First-principles data

Calculations on a single Pt atom adsorbed on the H-passivated Ge(100)-2×1 surface with one H per dimer atom with r²SCAN+rVV10 (remark: a lower site may have been missed) yield a distance to the nearest Ge atom (at the easiest hop's saddle) of 2.50 Å, a height above the clean surface's outermost atom (at the easiest hop's saddle) of -1.17 Å, a Bader charge (at the easiest hop's saddle) of -0.74 e and a magnitude of its Hirshfeld spin moment (at the easiest hop's saddle) of 0.00 μB.